DFT-LDA predicts that a (010)-oriented surface of TiNb₂HfC₄ in C2/m (film 4.7 angstroms in thickness) (remark: doubtful: it includes the strain energy of another functional's geometry) has a surface energy σ of 3.9 J/m².
r²SCAN+D3(BJ) gives Sn₂SSeTe₂ in P3m1 a DOS within ~0.4 eV of EF of 0.277 states/eV per atom.